Computed values

According to r²SCAN, Cu2ZnGeTeS3 (Cm) has a density of 4.96 g/cm³, a formation energy ΔEcp relative to the most competing phases of 52 meV per atom and a cohesive energy per atom of 3.47 eV per atom.